Calculated properties

When one impact of a neutral 25 eV O atom on non-crystalline SiO2 having 1.4 free OH groups per nm² of surface (incident along the normal, aimed at a point 0.1 Å from the highest Si atom, on a line that passes 1.28 Å from O at the top and 1.96 Å from H 0.1 Å above the top, slab at 0 K, at the moment of the greatest force on the projectile) is calculated with PBEsol on r2SCAN geometries (remark: not checked against measurements; one trajectory, not a mean; a learned potential made the glass), the potential energy (relative to the slab at rest and the projectile far away) is 15.86 eV.
We ran HSE on an O atom (bonded to 3 Al at 1.76 to 2.08 Å; 2.8 Å from the defect's centre; 5.1 Å into the amorphous Al2O3 from the interface at the Ga face (0001) of Al0.25Ga0.75N) at an O vacancy (charge 0; 3.6 Å into the amorphous Al2O3 from the interface at the Ga face (0001) of Al0.25Ga0.75N) in a stack of Al2O3 on Al0.25Ga0.75N(0001) (remark: one small model of the interface; the glass has partly ordered) and found that its intrinsic-atomic-orbital (IAO) charge of O (ground state) is -0.91 e.
When gaseous Al(CF3)2 (name: bis(trifluoromethyl)aluminium) is calculated with G0W0@ωB97X-D3(BJ)//ωB97X-D3(BJ) (remark: not checked against measurements), the binding energy of occupied level 1 (counted from the highest, with levels of like energy grouped) is 9.5 eV, the binding energy of occupied level 2 (counted from the highest, with levels of like energy grouped) is 11.5 eV, the binding energy of occupied level 3 (counted from the highest, with levels of like energy grouped) is 11.9 eV, the binding energy of occupied level 4 (counted from the highest, with levels of like energy grouped) is 13.4 eV, the binding energy of occupied level 5 (counted from the highest, with levels of like energy grouped) is 14.1 eV and the binding energy of occupied level 6 (counted from the highest, with levels of like energy grouped) is 15.2 eV.
We ran RPBE on r2SCAN geometries on solute Ir atoms in OsAl [Pm-3m] (Δμi ≤ 0 and vacancy E_f ≥ 0 as the only bounds on the rich limits, no limits from other compounds) (remark: the same calculation in r2SCAN missed its lab check; this route is in doubt) and found that its equilibrium activation energy of diffusion by Os vacancies, from its most stable site (Os-rich) is 4.01 eV, its equilibrium activation energy of diffusion by Al vacancies, from its most stable site (Os-rich) is 7.76 eV, its equilibrium activation energy of diffusion by Os vacancies, from its most stable site (Al-rich) is 3.28 eV and its equilibrium activation energy of diffusion by Al vacancies, from its most stable site (Al-rich) is 9.93 eV.
We ran HSE06//r2SCAN+rVV10 on Si(100)-(2×1) surface with every surface dimer terminated by one Br per atom (1.18 nm² supercell) and found that its highest occupied level of the slab's upper half (relative to vacuum) is -6.23 eV and its lowest unoccupied level of the slab's upper half (relative to vacuum) is -4.54 eV.
We ran r2SCAN+rVV10 on rev-vdW-DF2 geometries on an ordered monolayer of the phosphonic acid C6H2F5O3P (R-PO(OH)2 → RPO3H* + H*, R = pentafluorophenyl, H* on a surface anion) on bare α-Al2O3(0001) (2.56 molecules per nm², 1 per cell) (remark: this kind of calculation missed its lab check; such changes were mostly too negative; protons moved, so the layer isn't quite the equation's product; includes a rearrangement of the surface) and found that its change in work function on coating (the step in the vacuum level, with no band bending) is 1.22 eV.
We ran LDA on PBEsol geometries on randomly placed Hf atoms on Ti sites in TiSi2 [Fddd] (6.2 per 100 lattice sites, or 19% of the Ti sites) and found that its density of states at the Fermi level is 0.38 states/(eV atom).
We ran harmonic transition-state theory on rev-vdW-DF2 on the reaction TaH2(NH2)Cp2* → TaH2Cp2* + NH2* on N-terminated ε-TaN(10-11) (remark: this method missed its lab check on barriers; an adsorbate's ring lies on the surface, and has nearly left its metal; the barrier may be too low, as DFT didn't follow the whole path) and found that its log10 of the backward rate constant in s⁻¹ (300 °C, per site at unit coverages) is -6.3.
We ran TASK on r2SCAN geometries on V-doped 3C-SiC (F-43m) with 6.25% of the Si sites substituted (3.0×10²¹ cm⁻³) (neutral dopant in a -42m configuration, repeated periodically, cell clamped at the dopant-free r2SCAN lattice, SO coupling ignored) (remark: not checked against measurements; another form is close in energy, and other methods may prefer it; one dopant per cell can't show mixed charge states) and found that its number of free carriers per dopant in the host's bands is 0.00.
When Si2Cl6 on clean Al(111) (molecular adsorption, coverage 0.91 nm⁻²) is calculated with r2SCAN+rVV10 (remark: this method missed its lab check; partly dissociated, with a bond stretched by over 18%; at best metastable, as a reacted form is lower in r2SCAN+rVV10), the adsorption energy (negative if bound) is -1.10 eV.
When a C atom (in CO; bonded to O, and to 3 Rh of the surface) of the adsorbed product of the step Ni(CO)4 → Ni(CO)3* + CO* on clean (111) surface of rhodium (at a coverage of 1.01/nm²) is calculated with RPBE ΔSCF on r2SCAN+rVV10 geometries (remark: not checked against measurements; the product may have lower forms), the core-level C 1s binding-energy shift (relative to C bonded to O and Ni in gaseous Ni(CO)4, after adding the adsorbate-free surface's work function) is -3.48 eV.
When the band of the Si-O stretch of O bonded to Ga and Si (mixed with the Ga-O stretch of O bonded to Ga and Si; one mode per cell) at the reacting site after the step O-H* + SiH3(NiPr2) → O-SiH3* + HNiPr2 on amorphous InGaZnO4 with 6.9 OH per nm² (1.2 nm² cell) is calculated with rev-vdW-DF2 (remark: not checked against measurements; one small patch, and a learned potential made the glass; the product may have lower forms), the infrared intensity (per cell, field normal to the surface) is 16 km/mol.